According to r2SCAN+rVV10 on r2SCAN geometries, Li interstitial in hydrogenated amorphous silicon carbonitride (a-SiCN:H, 21 at.% H) (mean over cells' lowest sites) (remark: not checked against measurements; the glass is a bond-switching model; the guest binds to a flaw of the glass in some cells; charge or spin leaves the guest in some cells) has a transition level ε(+/0) measured from the VBM of 1.54 eV.
According to optB88-vdW//r2SCAN+rVV10, RuO4 adsorbed on a full inhibitor layer of 1,2,4-triazole (bound by triazole + OH* → C2H2N3* + H2O; 3.4 per nm²) on non-crystalline SiO2 with 4.1 surface OH groups per square nanometer (1.45 nm² cell) (remark: not checked against measurements; one patch of a glass that a learned potential made; the slab has a lower form) has an adsorption energy for molecular (undissociated) adsorption, negative if favorable of -0.53 eV.